{"formula": "BuSH adsorbed on Si0.5Ge0.5(100)-(2×1), with one H on each dimer atom", "case": "molecular adsorption, coverage 0.82 nm⁻²", "xc": "r²SCAN+rVV10", "remark": "one random arrangement of the alloy", "shortest adsorbate-surface S(ads)···Ge(surf) contact (non-bonded) [Å]": 3.75}